Computed values

formula  space group  system  functional  remark  result
Br adsorbed on clean Cu(111), coverage 4.6 nm⁻²  -  surface area of 0.66 nm² per cell  RPBE//r2SCAN+rVV10  r2SCAN+rVV10 missed its lab check on level shifts  work function 4.79 eV; shift in work function (ΔΦ) caused by the surface modification 0.13 eV
Mo  Im-3m  free-standing 1.12 nm thick (110) film, 5 atomic layers, with 7.1 N atoms/nm² adsorbed in an ordered layer on the top face  r2SCAN  this method missed its lab check on elements' work functions  (Φ_top + Φ_bottom)/2 5.09 eV